We ran r2SCAN on HSE06 geometries on the complex formed by an O-for-C substitution and a Si vacancy defect (O_C–Vac_Si) in 4H-SiC (4H polytype, charge 0, spin 1, on the hexagonal site of C and the quasi-cubic site of Si, about Cs symmetry, nucleus: Si with 4 C at 1.82 to 1.90 Å, 1.82 Å from the atom with the most spin, mean of 2 alike, the lower in isotropic coupling's size of 2 such) and found that its N↑ − N↓ in the atom's Voronoi cell is 0.005 electrons.

When the complex formed by a N-for-O substitution and interstitial H (N_O–H_i) in baddeleyite-type HfO2 (charge +1, spin 1/2, on the O site with 3 Hf at a mean 2.08 Å, about C1 symmetry, nucleus: Hf with 6 O at 2.03 to 2.21 Å and 1 N at 2.50 Å, 2.5 Å from the atom with the most spin) is calculated with DD-PBE0 on HSE06 geometries (remark: this charge is never the stable one), the N↑ − N↓ in the atom's Voronoi cell is 0.022 electrons.